DFT results

| compound | symmetry | system | method | remark | result |
|---|---|---|---|---|---|
| Te2W | - | 2D slab, +3% biaxial strain in its plane | PET-OMAD-S (machine-learned potential) | - | strain energy 18.57 meV atom⁻¹; mean in-plane 2D stress (positive = tensile) 2.731 N/m |
| MgZnO2 | Cm | +4.5% uniaxial strain along [001], other dimensions held | r2SCAN | doubtful: it includes the strain energy of another functional's geometry | strain energy 29.57 meV atom⁻¹ |
| Sb2SnTe4 | - | 2D slab, +6% uniaxial strain in its plane, at right angles to a shortest lattice vector, other dimensions held | PBEsol | - | strain energy 19.83 meV atom⁻¹; σ2D (uniaxial, tensile positive) 4.506 N/m |
| zinc-blende AlAs | - | -1% biaxial strain in the (111) plane | GFN1-xTB (tight binding) | - | strain energy 1.778 meV atom⁻¹; mean in-plane stress (negative in compression) -1.335 GPa |